Formula, Symmetry, Case, Theory, Remark, Result, experimental value
PbHfO2S, "Pmm2, No. 25", at 4 GPa, PBE, -, volume 17.1 Å³ per atom, -
VWN2, "P4/mmm, No. 123", -, PBEsol, -, net magnetization 0.22 Bohr magnetons per atom, -
RuBiO3, Pm-3m, -, r2SCAN, -, calculated band gap 0.00 eV, -
Sn3MgO4, "P4mm, No. 99", -, LDA, doubtful: it includes the strain energy of another functional's geometry, enthalpy of formation -1.58 eV per atom, -
ordered In0.5Ga0.5Se, "I222, No. 23", -, SevenNet-0 (machine-learned potential), -, volume 26.9 Å³ per atom, -
RbCaClI2, "P4/mmm, No. 123", at 4 GPa, LDA, -, calculated direct band gap 3.901 eV, -
Ag2NiSn, "Fm-3m, No. 225", on the lattice of Cu2NiSn, PBEsol, -, average nearest-neighbor distance 2.588 angstrom; avg. NN distance at the Ag site (8 neighbors) 2.588 angstrom, -
TiWCu2, "Pmm2, No. 25", -, optB86b-vdW, -, volume 14.0 Å³ per atom, -
rutile GeO2, "P4_2/mnm, No. 136", "+2% biaxial strain in the (001) plane, other dimensions held", PBE, -, average nearest-neighbor distance 1.908 angstrom; d_min(Ge–first shell) 1.908 angstrom; maximum distance from Ge to its first-shell neighbors 2.001 angstrom, -
Pb3HfTi2O9, P4mm, -, PBEsol, doubtful: it includes the strain energy of another functional's geometry, enthalpy of formation -2.40 eV per atom, -
ordered Ta0.5Nb0.5N, "Imm2, No. 44", -, PBE, -, effective mass of electrons 0.47 m_e, -
Ga5PAs4, R3m, +0.5% biaxial strain in the (0001) plane, PBE+D3(BJ), -, effective mass of electrons 0.04 m_e, -
CoNi3Si8, "R-3m, No. 166", -, PBE, -, density of states within about 0.4 eV of the Fermi energy 0.228 states/eV per atom, -
La5Ge3, P63/mcm, -, PBEsol, -, enthalpy of formation -0.70 eV per atom, -
simple cubic Bi, -, -, PBE, -, density ρ 9.905 g/cm^3; average nearest-neighbor distance 3.272 angstrom; a-axis lattice constant 3.272 angstrom; avg. NN distance at the Bi site (6 neighbors) 3.272 angstrom, "Bi (A7, R-3m): density 9.8 g/cm³ (293 K)"
La2Mn3Ag9, C222, -, PBE, -, volume 20.1 Å³ per atom, -
4H-SiC, "P6_3mc, No. 186", at 5 GPa, PBE, -, softest optical mode frequency at q = 0 (negative if unstable) 190.9 cm⁻¹; ε∞ (isotropic average) 7.068, "SiC (4H, P63mc) at ambient pressure: electronic permittivity 6.56 (in the basal plane)"
BiSbS3, -, "ultrathin sheet, -0.75% uniaxial strain in its plane, at right angles to a shortest lattice vector", PBE, -, "E_strained − E_unstrained 0.346 meV atom⁻¹; in-plane uniaxial stress (+ tensile, − compressive) -0.527 N/m", -
HfTaSe2Te2, -, ultrathin sheet, r2SCAN, doubtful, workfunction 4.44 eV, -
Ba2OsAlO6, "Fm-3m, No. 225", -, PBEsol, not the ground state, density of states within about 0.2 eV of the Fermi energy 0.294 states/eV per atom; DOS spin polarization near EF 17.17 %; VRH shear modulus G 98.09 GPa; polycrystalline Young's modulus (Hill) 247.6 GPa; C11 267.8 GPa; C12 126.0 GPa, -
Al3AsSb2, "P3m1, No. 156", -, PBEsol, -, softest optical mode frequency at q = 0 (negative if unstable) 44.47 cm⁻¹, -
ordered ReS1.25Se0.75, "P3m1, No. 156", -, WC, -, density of states within about 0.4 eV of the Fermi energy 0.745 states/eV per atom, -
Au2Ga2Se3Te, "P3m1, No. 156", on the lattice of In2Ga2Se3Te, RPBE+D3, -, density of states within about 0.2 eV of the Fermi energy 0.538 states/eV per atom, -
Co3Sn2S2, R-3m, spins alternating (0001) planes, PBE, doubtful: it includes the strain energy of another functional's geometry, total energy with respect to the ferromagnetically initialised solution 15.57 meV per Co atom, -